First-principles data

formula & case & method & remark & initial-state Ti 2p BE with the defect minus that without it, for one atom 1.8 Å from the defect center [eV] & initial-state Hf 4f core-electron binding energy shift (ΔCEBE) induced by the defect on one atom lying 2.1 Å from its centre, the lower in value of 2 classes at that radius [eV] & defect-induced initial-state Hf 4f binding-energy shift for one atom 2.1 Å from the defect center (higher-valued of 2 site types at that distance) [eV] & initial-state O 1s BE with the defect minus that without it, for one atom 2.1 Å from the defect center [eV] & initial-state Hf 4f BE with the defect minus that without it, for one atom 2.4 Å from the defect center [eV] & initial-state N 1s BE with the defect minus that without it, for one atom 2.5 Å from the defect center [eV] \\
\hline
TiN(001)/m-HfO2(010)/TiN(001) stack & interstitial H (1.7 Å into the monoclinic HfO2(010) from the electrode's outer plane; nearest its centre are H at 0.0 Å, Ti at 1.8 Å and Hf at 2.1 Å) in a stack & PBEsol on r2SCAN geometries & atoms' shifts narrowly missed their lab check; one small model of the interface; the stack has a lower, rebuilt form; includes a wider rearrangement of the stack; atoms move off their sites & -0.28 & 0.47 & 0.56 & -0.73 & -0.07 & -0.11 \\